Task: estimate the r²SCAN+rVV10 result for F substituting for O at the 180° domain wall on (100) in tetragonal PbTiO₃ (epitaxially strained to SrTiO₃ (a and b fixed), charge state q = +1, defect at fractional coordinates (0.5, 0, 0.5) of the non-polar parent cell, one defect per 65 Å² of wall).
Answer: distance from F to its nearest bonded neighbour at the lowest-energy domain-wall site 2.04 Å, Bader atomic charge of F in the minimum-energy configuration at the domain wall -0.81 e, minimum F bond length in the lower-energy domain 2.07 Å and net Bader charge of F in the lower-energy domain -0.81 e

Q: What does r²SCAN+rVV10 give for F dopant on the O site at the 180° (100) domain wall in orthorhombic Pca2_1 HfO₂ (with the tetragonal pattern reversed and the polar layers in register, charge +1, defect at (0.25, 0.75, 0.25) of the non-polar parent's cell, 3-fold O site, one defect per 51 Å² of wall)?
A: The distance from F to its nearest bonded neighbour at the lowest-energy domain-wall site is 2.11 Å, the Bader atomic charge of F in the minimum-energy configuration at the domain wall is -0.81 e, the minimum F bond length in the lower-energy domain is 2.12 Å and the net Bader charge of F in the lower-energy domain is -0.82 e.